DFT results

compound; symmetry; functional; shear modulus [GPa]; Young's modulus [GPa]; experiment
K3BaNb2Mo2O12; Fdd2; DFT (PBEsol); 117; 293; -
BaRu6O12; I4/m; r2SCAN meta-GGA; 52; 140; -
Fe2Co12P7; P-6; r2SCAN meta-GGA; 79; 211; -
AlO3Y; Pnma, orthorhombic; r2SCAN meta-GGA; 125; 314; -
beta-Mn-type Al2CMo3; -; r2SCAN meta-GGA; 91; 240; -
Co3H5Ti2V; P4/nmm, tetragonal; r2SCAN meta-GGA; 71; 188; -
AgSbSeTe; R3m, rhombohedral; r2SCAN+rVV10; 22; 60; -
BrF; Cmc21; r2SCAN+rVV10; 5; 12; -
Al4Fe2Te12Zn3; I-42m, tetragonal; r2SCAN+rVV10; 20; 50; -
H8Mn8SnTi11; C2/m, monoclinic; r2SCAN meta-GGA; 45; 115; -
NZr3; P6322, hexagonal; r2SCAN meta-GGA; 66; 171; -
AlFeTi; Cmcm, orthorhombic; r2SCAN meta-GGA; 78; 195; -
GePt2Si; Pmn21, orthorhombic; r2SCAN meta-GGA; 66; 176; -
Mn3Si; Pm-3m, cubic; r2SCAN meta-GGA; 101; 245; -
NaO6RuSr3; R-3c, rhombohedral; r2SCAN meta-GGA; 60; 152; -
BiO6Rh2; Pnnm, orthorhombic; r2SCAN meta-GGA; 82; 212; -
Hf2Ni9Zr; P63/mmc, hexagonal; r2SCAN meta-GGA; 91; 237; -
CaNiO2; C2/c, monoclinic; r2SCAN+U; 86; 216; -
CCaO3; P21/c, monoclinic; DFT (PBEsol); 51; 132; "CCaO3 (R-3c): Young's modulus 88.3 GPa (polycrystal, compacted powder, extrapolated to zero porosity, four-point beam bending); CCaO3 (calcite): shear modulus 32 GPa (298 K, average over crystal directions)"
Fe3(PO4)(OH)6·3H2O; C2/m, monoclinic; r2SCAN+U+rVV10; 35; 90; -
CoGa3V4; P-4m2, tetragonal; r2SCAN meta-GGA; 73; 184; -
CHfV2; I4/mmm, tetragonal; r2SCAN meta-GGA; 116; 287; -
IrO6Te; R-3, rhombohedral; r2SCAN meta-GGA; 98; 229; -
As2Ga2Mg; R-3m, rhombohedral; r2SCAN+rVV10; 40; 100; -